DFT results

According to HSE, a substitutional F impurity at the O site in tetragonal LaYZn2As2O2 (P4mm, #99) has a (+/0) defect level above the top of the valence band of 1.57 eV and a (+/0) defect level below the bottom of the conduction band of 0.00 eV.